Computed values

HSE06 gives C18H36I20N4 in P-1 a theoretical direct gap Eg^dir of 1.68 eV, a theoretical Eg^SOC of 1.53 eV and a theoretical direct gap Eg,dir with spin-orbit coupling included of 1.53 eV. HSE06 predicts that FrK₂F₃ in P3̄m1 has a theoretical direct gap Eg^dir of 7.21 eV, a theoretical Eg^SOC of 6.94 eV and a theoretical direct gap Eg,dir with spin-orbit coupling included of 7.11 eV.